Computed values

Calculations on Ti₄Rb₅O₆F₉ (P6₃/mmc) with DFT-r2SCAN yield a self-trapping energy E_ST for electrons of 0.67 eV, a self-trapped electron level depth of 1.69 eV and a self-trapping energy E_ST of an electron polaron on a metal or metalloid atom of 0.67 eV.

With DFT-r2SCAN, we obtain for Ru₃Pb₃O₁₀ (I4₁/amd) a compression modulus of 149 GPa.

With r²SCAN+rVV10, we obtain for RbSi₅P₃ (Pmmn) an E_form of -0.28 eV atom⁻¹.

Calculations on AcSnGe (Cmmm) with DFT-r2SCAN yield a net magnetic moment μ of 0.00 Bohr magnetons per atom.

With r²SCAN+rVV10, we obtain for CaLaN (F-43m) a mean atomic volume of 24.1 A^3/atom.

Calculations on Ge3SiO8 (P3221) with DFT-r2SCAN yield a shear modulus μ of 31 GPa and an elastic modulus (E) of 75 GPa.

Calculations on NaCa2Mg8Rh4 (I4/mmm) with DFT-r2SCAN yield a net magnetic moment μ of 0.00 Bohr magnetons per atom.

With DFT-r2SCAN, we obtain for LaSiAsO₆ (P312) a shear modulus μ of 80 GPa and an elastic modulus (E) of 210 GPa.